DFT results

crystal & functional & remark & result \\
\hline
zinc-blende aluminum antimonide (100) contacted by bcc molybdenum(100), coincidence cell 2 & r²SCAN+rVV10 with HSE06 band edges & this method failed a lab check: a barrier's change between two metals on one substrate & electron barrier 1.24 eV; hole barrier 0.313 eV \\
P4/mbm Hf3Si2(110) on Pnma Ca2Si(001) & r²SCAN+rVV10 with HSE06 band edges & this method failed a lab check: a barrier's change between two metals on one substrate & electron barrier 0.498 eV; hole barrier 0.179 eV \\
cubic barium telluride (100) contacted by cubic TiRu(100) & r²SCAN+rVV10 with HSE06 band edges & this method failed a lab check: a barrier's change between two metals on one substrate & electron barrier 0.554 eV; hole barrier 1.49 eV \\
1L-phosphorene/niobium(100) & r²SCAN+rVV10 with HSE06 band edges & the sheet didn't stay whole; this method failed a lab check: a barrier's change between two contacts, against spectra & electron barrier 0.866 eV; hole barrier 0.651 eV \\
NiGa on InGaAs2(001) & r²SCAN with HSE06 band edges & this method failed a lab check: a barrier's change between two contacts on one III–V crystal; this method failed a lab check: a barrier's change between two nitrides or other such compounds on Si or Ge & electron barrier 0.0784 eV; hole barrier 0.440 eV \\
tetragonal KAgO(110) contacted by cubic yttrium phosphide (100) & r²SCAN+rVV10 with HSE06 band edges & this method failed a lab check: a barrier's change between two metals on one substrate & electron barrier 0.175 eV; hole barrier 2.78 eV \\
monoclinic yttrium orthosilicate (20$\bar{1}$) contacted by hexagonal carbon(0001) & r²SCAN+rVV10 with HSE06 band edges & this method failed a lab check: a barrier's change between two metals on one substrate & electron barrier 3.72 eV; hole barrier 2.84 eV \\
zinc(0001) on beryllium aluminate (100) (olivine type) & r²SCAN+rVV10 with HSE06 band edges & - & electron barrier 4.20 eV \\
platinum/zinc telluride (001) contact & r²SCAN with HSE06 band edges & this method failed a lab check: a barrier's change between two contacts on one III–V crystal; this method failed a lab check: a barrier's change between two nitrides or other such compounds on Si or Ge & electron barrier 1.22 eV; hole barrier 0.743 eV \\
rock-salt lithium fluoride (100) contacted by tetragonal tin(110) & r²SCAN+rVV10 with HSE06 band edges & this method failed a lab check: a barrier's change between two metals on one substrate & electron barrier 6.76 eV; hole barrier 5.09 eV \\
nickel disilicide/cadmium selenide (10$\bar{1}$0) contact & r²SCAN with HSE06 band edges & this method failed a lab check: a barrier's change between two contacts on one III–V crystal; this method failed a lab check: a barrier's change between two nitrides or other such compounds on Si or Ge & electron barrier 0.148 eV; hole barrier 1.27 eV \\
trigonal CaMg$_2$Bi$_2$(0001) contacted by C15 PrMg$_2$(111) & r²SCAN+rVV10 with HSE06 band edges & this method failed a lab check: a barrier's change between two metals on one substrate; 4f levels left out & electron barrier 0.264 eV \\
rhombohedral boron subarsenide (0001) contacted by monoclinic Pt$_6$Si$_5$(001), coincidence cell 2 & r²SCAN+rVV10 with HSE06 band edges & this method failed a lab check: a barrier's change between two metals on one substrate & electron barrier 1.41 eV; hole barrier 1.98 eV \\
molybdenum/cadmium selenide (000$\bar{1}$) contact & r²SCAN with HSE06 band edges & this method failed a lab check: a barrier's change between two contacts on one III–V crystal; this method failed a lab check: a barrier's change between two nitrides or other such compounds on Si or Ge & electron barrier 0.260 eV; hole barrier 1.15 eV \\
monoclinic magnesium tungstate (010) contacted by cubic titanium carbide (100) & r²SCAN+rVV10 with HSE06 band edges & this method failed a lab check: a barrier's change between two metals on one substrate & electron barrier 0.764 eV; hole barrier 4.05 eV \\
Fm-3m Au(111) on R-3m RbLaSe2(10-14), fit 2 & r²SCAN+rVV10 with HSE06 band edges & this method failed a lab check: a barrier's change between two metals on one substrate & electron barrier 1.37 eV; hole barrier 1.50 eV \\